Computed values

* MgSc₃NOF₁₂ (No. 160): HSE06 calculated direct gap E_g^dir 3.32 eV
* IrAlGe (No. 99): r2SCAN crystallographic density D_x 10.04 g/cc, formation energy ΔE_cp relative to the most competing phases 274 meV/atom, cohesive energy 5.28 eV per atom, total DOS at the Fermi energy 0.281 per eV per atom